According to DFT (r2SCAN), neutral antisite S on the Se sublattice in Lu4SSe3 [Pm-3m, cubic] (supercell size: 32 atoms, reference: pure elements) has a formation energy of -0.78 eV.